First-principles data

compound & symmetry & case & method & remark & result \\
\hline
YTaBe2Si2 & P-3m1 & - & r²SCAN & - & average energy of a set of vacancies 1.54 eV \\
Zn3Rh2SnO8 & C2/m & - & r²SCAN & - & heat of formation -1.43 eV atom⁻¹ \\
K2SiO3 & Cmce & - & r²SCAN & - & calculated VBM–CBM gap 5.05 eV \\
Sr2ZnWO6 & P21/c & - & r²SCAN+rVV10 & - & bulk modulus B 156 GPa \\
HfZr3O (111) & Pm-3m & - & r²SCAN+rVV10 & - & surface energy per unit area 2.10 J/m^2 \\
CsSc18As12Te9 & P-62m & - & r²SCAN+rVV10 & - & heat of formation -1.51 eV atom⁻¹ \\
Zr7N8 & P-3m1 & - & r²SCAN & - & D_calc 6.47 g cm⁻³; cohesive energy per atom 7.03 eV atom⁻¹; electronic density of states at the Fermi level N(EF) 0.228 per eV per atom \\
Ag5MgBeAl5Te12 (12-2) & C2 & - & r²SCAN & - & surface energy per unit area 0.35 J/m^2 \\
Bi2Al4O9 & Pbam & (010) surface & r²SCAN & - & surface energy per unit area 0.86 J/m^2 \\
LiCa3CoO6 & R-3c & - & r²SCAN & - & heat of formation -2.40 eV atom⁻¹ \\
MoTe2OF5 & P-1 & - & DD-r²SCANH with spin-orbit coupling & - & calculated VBM–CBM gap 2.54 eV \\
Pt3Au & P-3m1 & - & r²SCAN & the magnetic order is undecided & magnetization M 0.22 μB/atom \\